Simulation summary

r²SCAN+rVV10 gives monoclinic SnGe₂S₃ in P2₁/m (on the lattice of SnGe2Se3) an average nearest-neighbor distance ⟨dNN⟩ of 2.448 Å and an average distance from the S site to its first coordination shell of 2.607 Å.